Computed values

* AgNa4PO4 [#14]: r²SCAN density 3.28 g/cm³, energy above competing phases 73 meV/atom, cohesive energy 4.03 eV/atom, states at Fermi level 0.06 per eV per atom
* DyAlO3 [P63/mmc]: r²SCAN density 6.71 g/cm³, energy above competing phases 125 meV/atom [experimental value: DyAlO3 (perovskite, Pnma): density = 7.702 g/cm³ (from unit-cell volume)]
* FeZr2P3O12 [#167]: r2SCAN+U density 3.51 g/cm³, energy above competing phases 78 meV/atom
* PtGeTe [#198]: optB86b-vdW density 10.46 g/cm³, energy above competing phases 17 meV/atom
* AlZn2BiTe2 [#156]: r2SCAN+rVV10 density 5.86 g/cm³, energy above competing phases 25 meV/atom, cohesive energy 2.78 eV/atom
* Rh5CsS8 [#12]: r²SCAN density 5.60 g/cm³, energy above competing phases -5 meV/atom, cohesive energy 4.39 eV/atom
* MgCd7Te8 [F-43m]: r2SCAN+rVV10 density 5.52 g/cm³, energy above competing phases 1 meV/atom, cohesive energy 2.53 eV/atom
* GaCaKNF [#129]: r²SCAN density 3.60 g/cm³, energy above competing phases 61 meV/atom, cohesive energy 3.92 eV/atom, states at Fermi level 0.09 per eV per atom
* hexagonal TiB2: r²SCAN density 4.52 g/cm³, cohesive energy 6.80 eV/atom, states at Fermi level 0.124 per eV per atom [experimental value: density = 4.52 g/cm³ (hexagonal, theoretical density), cohesive energy = 1860 kJ/mol]
* Bi2GeS4 [R-3m]: r2SCAN+rVV10 density 6.05 g/cm³, energy above competing phases 68 meV/atom, cohesive energy 3.41 eV/atom
* Ti18Sc17N36 [#12]: r²SCAN density 4.79 g/cm³, energy above competing phases 7 meV/atom, cohesive energy 6.62 eV/atom, states at Fermi level 0.29 per eV per atom
* MoWMgN4 [#10]: r²SCAN density 8.91 g/cm³, energy above competing phases 35 meV/atom, cohesive energy 5.71 eV/atom
* Chevrel-phase Mo3MgSe4 [#2]: r²SCAN density 6.24 g/cm³, energy above competing phases -2 meV/atom, cohesive energy 4.38 eV/atom
* IrAlO4 [#109]: r²SCAN density 8.05 g/cm³, energy above competing phases -5 meV/atom, cohesive energy 5.56 eV/atom, states at Fermi level 0.19 per eV per atom
* BiCs4Sb3 [#4]: r²SCAN density 4.67 g/cm³, energy above competing phases 0 meV/atom, cohesive energy 2.18 eV/atom
* BiZn2Sb3 [#19]: r2SCAN+rVV10 density 6.18 g/cm³, cohesive energy 2.38 eV/atom